{"formula": "C27H34N6RuSi3", "sg": "R3", "xc": "hybrid DFT (HSE06)", "calculated band gap Eg [eV]": 3.8}
{"formula": "zirconium dichloride (ZrCl2)", "sg": "P-1", "xc": "r2SCAN+rVV10", "formation energy relative to the convex hull [meV per atom]": 77, "cohesion energy [eV per atom]": 4.83, "D_calc [g/cm3]": 3.80}
{"formula": "Sr2Pt3ZnAs4", "sg": "P-4m2", "xc": "DFT (r2SCAN)", "resistivity–mean free path product along the worst axis [×10⁻¹⁶ Ω m²]": 63.6}
{"formula": "YbHf(PO4)2", "sg": "C2/m", "xc": "DFT (r2SCAN)", "electron density-of-states effective mass [m₀]": 1.2, "conduction-band effective DOS at 300 K [cm^-3]": 3.1e+19, "spacing of the two lowest CBs [eV]": 0.67, "energy offset between the first and second valence bands [eV]": 0.01}
{"formula": "Sc3PtZn", "sg": "Cmcm", "xc": "DFT (r2SCAN)", "E_form [eV per atom]": -0.7}
{"formula": "PbAc2NiO6", "sg": "C2/m", "xc": "r2SCAN+U", "formation energy relative to the convex hull [meV per atom]": 26, "D_calc [g/cm3]": 9.58, "ΔEf with SOC [eV per atom]": -2.449}
{"formula": "ZrS4Cl6", "sg": "P-1", "xc": "r2SCAN+rVV10", "closest S–S contact distance [angstrom]": 2.03, "Zr–Cl nearest-neighbor distance [angstrom]": 2.43}
{"formula": "BaPd3F9", "sg": "C2221", "xc": "DFT (r2SCAN)", "electron density-of-states effective mass [m₀]": 21, "conduction-band effective DOS at 300 K [cm^-3]": 2.3e+21, "energy separation to the next conduction band of the same spin [eV]": 0.00, "mh [m₀]": 29, "hole density-of-states effective mass [m₀]": 19, "effective density of states in the valence band at 300 K [cm^-3]": 2e+21}
{"formula": "Ba2Ag2Al3", "sg": "C2/m", "xc": "DFT (r2SCAN)", "volume-normalized absorption cross section of a small nanosphere in water (400–700 nm) [μm²/μm³]": 26, "volume-normalized absorption cross section of a small nanosphere in water (700–1350 nm) [μm²/μm³]": 5.7}
{"formula": "Al10Ge2O19", "sg": "Cmc21", "xc": "DFT (r2SCAN)", "formation energy relative to the convex hull [meV per atom]": 67, "cohesion energy [eV per atom]": 6.11, "D_calc [g/cm3]": 3.44}
{"formula": "NH4FeBr3", "sg": "P1", "xc": "hybrid DFT (HSE06)", "calculated band gap Eg [eV]": 3.8}
{"formula": "Pt5Zn2Ga", "sg": "Pbam", "xc": "DFT (r2SCAN)", "Ga 4p PDOS per atom integrated over occupied states": 2.5, "Ga 4p-band center vs. EF (occupied states) [eV]": -4.53}
{"formula": "Ba4Zr3O10", "sg": "I4/mmm", "xc": "DFT (r2SCAN)", "Bader volume averaged over Ba sites [Å³]": 23.4, "Bader volume averaged over Zr sites [Å³]": 9.8, "Bader volume averaged over O sites [Å³]": 14.4}
{"formula": "CaY3Ag4", "sg": "P4/mmm", "xc": "DFT (r2SCAN)", "Y 4d PDOS per atom integrated over occupied states": 2.2, "Y 4d-band center vs. EF (occupied states) [eV]": -1.78, "Ag 4d PDOS per atom integrated over occupied states": 9.8, "Ag 4d-band center vs. EF (occupied states) [eV]": -5.14}
{"formula": "EuCr(PO4)2", "sg": "C2/c", "xc": "r2SCAN+U", "E_form [eV per atom]": -2.8}
{"formula": "strontium disulfide (SrS2)", "sg": "I4/mcm", "xc": "DFT (r2SCAN)", "energy offset between the first and second valence bands [eV]": 1.09}